Computed values

1. a-CaMgSi₂O₆, reaction Ca-O + H2 → Ca-H + H-O of one molecule with one Ca-O bond, at one 2.31 Å bond picked for a low transition state, with the attacked Ca bonded to 6 O, and the leaving O to 1 Si and 2 Ca at angles of 108° and 132° to the bond, with the molecule beside it, before it reacts: r2SCAN+rVV10 (remark: a learned potential made the glass) distance between the attacked Ca and the leaving O 2.32 Å, d(Ca–H) between the attacked atom and the attacking atom from the molecule 2.91 Å, H···H distance (attacking atom of the molecule to transferred atom) 0.75 Å, O(leaving)–H(transferred) distance 2.03 Å